Q: What does DFT-r2SCAN give for V_O near the a-Al2O3/a-SiO2 interface (distance to interface 2 = 5.9 Å, in a-SiO2, Si coordination number 2) (remark: one site in one model; one charge is only metastable; not converged with the cell's size; the same calculation in HSE06 missed its lab check)?
A: The thermodynamic transition level ε(+1/0) relative to the valence band maximum of amorphous Al2O3 is -0.04 eV.